The band of the Si-O stretch of OH bonded to Si (mixed with the bend of OH bonded to Si; motion of the slab's own bonds; 5 modes per cell) at the reacting site before the step O-H* + SiH2I2 → O-SiH2I* + HI on α-cristobalite SiO2(101) with 4.9 single silanols per nm² (1.6 nm² cell) was studied in rev-vdW-DF2, where its mean bond length ⟨r⟩ of the stretching bonds equals 1.644 angstrom.
Within G0W0@ωB97X-D3(BJ)//ωB97X-D3(BJ), gaseous CuCp(C2Me2) (name: (2-butyne)(cyclopentadienyl)copper) (remark: not checked against measurements) is found to have an IE of occupied level 13, numbered from the top with degenerate levels merged of 15.2 eV, an IE of occupied level 14, numbered from the top with degenerate levels merged of 15.4 eV, an IE of occupied level 15, numbered from the top with degenerate levels merged of 16.7 eV, an IE of occupied level 16, numbered from the top with degenerate levels merged of 16.8 eV, an IE of occupied level 17, numbered from the top with degenerate levels merged of 17.2 eV and an IE of occupied level 18, numbered from the top with degenerate levels merged of 21.6 eV.
*HCOOH → *HCOO + *H on CH2CHCHCH2*-precovered Ru(0001), 2.0 CH2CHCHCH2* nm⁻² (1.02 nm² surface supercell) was studied in rev-vdW-DF2 (remark: not checked against measurements), where its reaction energy E_rxn, non-interacting separate adsorbates equals -1.01 eV.
Within HISS, O vacancy with added Se near the amorphous SiO2/amorphous InGaZnO4 interface (within non-crystalline InGaZnO4, 1.3 Å from interface no. 1) (remark: one site in one model; a lower structure may be missing; includes a wider rearrangement of the stack; not checked against measurements) is found to have an energy required to remove the Se atom to a free neutral atom at fixed defect charge +2 of 1.42 eV.
A Zn atom (neighbours O at 1.97, 1.98 and 1.99 Å; H at 1.63 Å; nearest metal Zn at 2.85 Å; 1.63 Å from the defect) at an O vacancy holding one H (charge -1; as H on metal; the missing O was bonded to 5 Zn; nearest metals Zn at 1.8 Å, Zn at 1.9 Å, Zn at 2.1 Å, Zn at 2.2 Å and Zn at 2.3 Å) in In-Zn-O in the amorphous phase (In:Zn at. ratio 1:2) was studied in HSE06 ΔSCF on r²SCAN geometries (remark: not checked against measurements; a learned potential made the glass; it may ionize in a larger cell; metals trap two of the electrons, and in HSE06 such forms are almost never as stable as charge +1; without the cell's charged background, about 0.2 eV higher per unit of positive charge), where its XPS chemical shift ΔEb of the Zn 2p level relative to its mean in the defect-free film equals 0.04 eV.
Sn substituting for Ti at the unstable stacking fault for 1/3[-12-10] slip on (10-10) in Ti (space group P6_3/mmc, no. 194) was studied in r²SCAN (remark: this method probably overstates the magnetism), where its nearest-neighbour distance of Sn at the site closest to the fault plane equals 2.824 angstrom and its nearest-neighbor distance of Sn far from the fault equals 2.896 angstrom.
Within DD-PBE0 on HSE06 geometries, the Te_As–V_Ga complex in zinc blende GaAs (charge 0, spin 1, about C3v symmetry, nucleus: As with 4 Ga at 2.45 to 2.48 Å, 4.12 Å from the atom with the most spin, mean of 6 alike) (remark: the ground state is unsure; probably depends on the cell's size; the isotropic part lacks core polarization) is found to have a Fermi contact hyperfine constant of ⁷⁵As of 4.37 MHz and a ⁷⁵As anisotropic hyperfine constant b (A∥ = a + 2b) of 8.50 MHz.
Within RPBE//r²SCAN+rVV10, the ligand transfer O* + SiF4 → O-SiF3* + F*, which hands F to a top In atom (originally bonded to 5 O) on clean In2O3(111) slab with the bixbyite structure (surface unit cell of 1.78 nm²) (remark: not checked against measurements; a higher saddle may lie on the way; the ligand ends on another atom; the saddle covers only a later part of the step; the saddle covers only part of the step) is found to have a transition-state energy relative to the final state, ETS − EFS of 0.99 eV.